With r2SCAN-D4//ωB97X-D3(BJ), we obtain for the gas-phase dissociation Ti(NMe2)2(OH) → Ti(NMe2)2 + OH (remark: not checked against measurements) an energy required to break the bond at T = 0 K of 5.18 eV.
With r2SCAN-D4//ωB97X-D3(BJ), we obtain for the gas-phase dissociation TiCl(OEt) → Ti(OEt) + Cl (remark: not checked against measurements; a ground state's spin is unsure) an energy required to break the bond at T = 0 K of 5.30 eV.
With ωB97M-V//ωB97X-D3(BJ), we obtain for the gas-phase dissociation SeHPh → SeH + Ph (remark: not checked against measurements) an energy required to break the bond at T = 0 K of 3.13 eV.
Calculations on YCl3(AsH3) → YCl2(AsH3) + Cl (gas phase) with PBE0-D3(BJ)//ωB97X-D3(BJ) (remark: not checked against measurements) yield an energy required to break the bond at T = 0 K of 5.63 eV.